Calculated properties

Q: What does PBEsol on r2SCAN geometries give for vacancy-mediated migration of Cu in trigonal Ni-Al compound Ni₂Al₃ [P3̄m1] (on Ni's site, paired with a vacancy of Ni) (remark: not checked against measurements; activation energies built on it missed their lab check)?
A: The migration barrier within the (001) plane is 2.77 eV, the Em (3D), upper bound is 2.79 eV and the maximum saddle-point energy of the dopant-moving jumps, with the lowest dopant–vacancy pair as zero is 1.92 eV.

Task: estimate the HSE06 on r2SCAN geometries result for an H atom (neighbours Ga at 1.66 Å (which has 4 O), Ga at 1.99 Å (4 O); nearest O at 2.37 and 2.43 Å) at an O vacancy holding one H (charge 0; as H on metal; the missing O was bonded to 4 Ga; nearest metals Ga at 1.9 Å, Ga at 2.1 Å, Ga at 2.5 Å, Ga at 2.5 Å and Ga at 2.6 Å) in amorphous In-Ga mixed oxide with a molar In-to-Ga ratio of 1:5 (remark: not checked against measurements; a learned potential made the glass; it may ionize in a larger cell; this form is never the stable one in HSE06).
Answer: ¹H isotropic hyperfine parameter a 90 MHz, principal ¹H hyperfine coupling constant of least magnitude 86.0 MHz, principal ¹H hyperfine coupling constant of intermediate magnitude 87.0 MHz and ¹H hyperfine coupling tensor principal component (largest in magnitude) 96.0 MHz

Task: estimate the HSE06 (relaxed in HSE06) result for a substitutional fluorine impurity (F_O) in amorphous In-Ga-Zn-O of composition In:Ga:Zn = 4:1:1 (at an O site originally bonded to In at 2.05 Å, In at 2.18 Å, In at 2.26 Å, In at 2.46 Å) (remark: a learned potential made the glass; not checked against measurements; one site in one model).
Answer: Fermi level, counted upwards from the conduction band minimum, at which the ion takes two electrons and parts into a neutral O vacancy and a distant ion (charge +1) 0.98 eV

Task: estimate the r2SCAN+rVV10//rev-vdW-DF2 result for atomic Cl adsorbed on Co/Si-terminated CoSi(100) precovered with 3.4 CO per nm² (1.17 nm² cell) (remark: the same calculation in rev-vdW-DF2 missed its lab check on clean surfaces; the slab's lower magnetic state isn't used).
Answer: adsorption energy E_ads (negative = bound) -3.62 eV and change in E_ads with respect to the pristine surface (positive = less strongly bound) -0.08 eV

Task: estimate the TASK on r2SCAN geometries result for Ce-substituted Zn₂SnO₄ (P₄₁₂₂) (6.25% Sn-site substitution, [Ce] = 7.7×10²⁰ cm⁻³) (periodic array of neutral dopants, at the undoped r2SCAN lattice, no spin-orbit coupling) (remark: not checked against measurements).
Answer: theoretical Ē_IB − E_VBM of the lowest in-gap impurity band 2.43 eV, theoretical lowest in-gap impurity band, lower edge relative to the valence band maximum 2.43 eV, theoretical E_top − E_VBM of the lowest in-gap impurity band 2.43 eV, filling of the lowest impurity band in the gap 0.0 %, Ce-projected weight of the lowest gap impurity band 100 % and cerium-neighbour weight of the lowest impurity band in the gap 0.0 %

Task: estimate the rev-vdW-DF2 result for an adlayer of vtms on Al/Cu-terminated θ-CuAl2(101) (1.41 nm² cell, vtms: vinyltrimethylsilane, SiC5H12) (remark: the surface itself rearranges; a forced packing, past saturation).
Answer: eΦ at an adsorbate coverage of 4.3 per nm² 4.06 eV and mean atoms-in-molecules (Bader) net charge per adsorbate at 4.3 per square nanometre -1.10 e

Task: estimate the DFT-HSE06 result for C on O's site next to F on O's site in α-Al2O3 [R-3c] (charge +1, spin 1, about C1 symmetry, nucleus: Al with 5 O at 1.85 to 1.99 Å and 1 C at 1.97 Å, 1.97 Å from the atom with the most spin) (remark: the ground state is unsure; the isotropic part lacks core polarization).
Answer: isotropic hyperfine parameter a for ²⁷Al 12.1 MHz and ²⁷Al anisotropic hyperfine constant b (A∥ = a + 2b) 4.26 MHz

Q: What does r2SCAN+rVV10 give for a single Mn adatom at a B step (with a triangular microfacet) of Hf(0001) (remark: functionals disagree on its spin; the slab's magnetism may be an artefact)?
A: The ΔE(terrace → step foot) is -0.497 eV.

Q: What does optB88-vdW//rev-vdW-DF2 give for atomic Cl adsorbed on Si-terminated PtSi(011) (axes b < a < c) precovered with 10.1 Pt per nm² (1.58 nm² cell) (remark: the same calculation in rev-vdW-DF2 missed its lab check on clean surfaces; the surface itself rearranges; an adsorbed state may be short-lived)?
A: The adsorption energy E_ads (negative = bound) is -3.31 eV and the change in E_ads with respect to the pristine surface (positive = less strongly bound) is 0.48 eV.

Q: What does transition-state theory on r2SCAN+rVV10 give for the reaction O-Si(SiCl3)Cl(OH)* + H2O → O-Si(SiCl3)(OH)2* + HCl (co-reactant's ligand exchange; following O-H* + Si2Cl6 → O-Si(SiCl3)Cl2* + HCl and then O-Si(SiCl3)Cl2* + H2O → O-Si(SiCl3)Cl(OH)* + HCl; the grafted Si is bonded to one O of the surface; SiCl3 = trichlorosilyl) on α-cristobalite SiO₂(101) with a single-silanol density of 4.9 nm⁻² (1.63 nm² cell) (remark: this method missed its lab check on barriers; a higher saddle may lie on the way; a lower path may exist)?
A: The lg(r/s⁻¹) per vacant site for reaction from the gas phase at 100 °C and 1 Torr is -3.5, the lg(r/s⁻¹) per vacant site for reaction from the gas phase at 200 °C and 1 Torr is -2.6, the lg(r/s⁻¹) per vacant site for reaction from the gas phase at 300 °C and 1 Torr is -2.0, the lg(r/s⁻¹) per vacant site for reaction from the gas phase at 400 °C and 1 Torr is -1.6, the log10 surface reaction rate constant (s⁻¹, from the adsorbed state, 100 °C) is -2.3 and the log10 surface reaction rate constant (s⁻¹, from the adsorbed state, 200 °C) is 0.6.

Q: What does r2SCAN molecular dynamics give for the recoil ejection of Ti from the surface of initially clean TiN(100) surface with O added to a coverage of 11.2 × 10¹⁴ cm⁻² (kick along the outward normal to the Ti atom, which has 1 Ti-N and 4 Ti-O bonds to the surface and lies 0.42 Å below the highest atom, 0.71 nm² cell at 0 K, one trajectory after a recoil of 23.52 eV)?
A: The instantaneous restoring force experienced by Ti at time 5.61 fs is 4.60 eV/Å, the instantaneous restoring force experienced by Ti at time 11.52 fs is 5.78 eV/Å, the instantaneous restoring force experienced by Ti at time 16.82 fs is 8.82 eV/Å, the instantaneous restoring force experienced by Ti at time 24.06 fs is 7.95 eV/Å, the instantaneous restoring force experienced by Ti at time 32.76 fs is 5.99 eV/Å and the instantaneous restoring force experienced by Ti at time 41.44 fs is 3.31 eV/Å.

Q: What does RPBE + harmonic transition-state theory on rescaled r2SCAN geometries and vibrations give for migration of the F interstitial in trigonal ditantalum carbide (Ta₂C) [P3̄m1] (in the fastest direction, within the (001) plane) (remark: not checked against measurements; one saddle of the network is mostly a move of host atoms, with an assumed prefactor)?
A: The common logarithm of the diffusion constant in m² s⁻¹ at 100 °C is -27.7, the common logarithm of the diffusion constant in m² s⁻¹ at 400 °C is -18.1, the common logarithm of the diffusion constant in m² s⁻¹ at 800 °C is -13.7, the activation energy for diffusion from the Arrhenius slope at 400 °C is 1.60 eV and the log10 D0 (D0 in m²/s, T = 400 °C) is -6.2.

Q: What does RPBE on r2SCAN geometries give for dissolved Zn in V2N [P-31m] (rich limits set by the pure elements or spontaneous vacancies, ignoring other compounds) (remark: not checked against measurements)?
A: The V-rich equilibrium activation enthalpy of interstitial diffusion, with its most stable site as the zero of energy is 3.90 eV and the N-rich equilibrium activation enthalpy of interstitial diffusion, with its most stable site as the zero of energy is 5.18 eV.

Task: estimate the RPBE result for a single Ni adatom on the Zr(0001) surface (remark: the same calculation in r2SCAN+rVV10 missed its lab check on barriers; the adatom is metastable, as it's lower once it enters or rearranges the surface; the program warned about an electronic state; the slab's magnetism may be an artefact).
Answer: Ea for hopping along the fast-diffusion direction 0.195 eV

Q: What does TASK on r2SCAN geometries give for the P-4m2 phase of GaAlAs₂ in which silicon substitutes for 6.25% of the arsenic atoms (1.4×10²¹ dopants per cm³) (ordered alloy, periodic array of neutral dopants, at the undoped r2SCAN lattice, no spin-orbit coupling) (remark: the same calculation in HSE06 missed its lab check)?
A: The hole Drude effective mass is 0.494 m₀ and the unscreened free-carrier plasma energy is 1.95 eV.

Task: estimate the ωB97M-V/SMD//B3LYP-D4 result for Si–As bond cleavage in SiF₃–AsH₂ (cluster model of As-doped Si) by aqueous HF₂⁻ (3 further explicit waters, etchant at 1 mol/L, associative path) (remark: this method missed its lab check; no saddle was found, so a constrained structure stands in for it).
Answer: G(TS1) − G(separated reactants) for Si–F formation at 25 °C 32.2 kJ/mol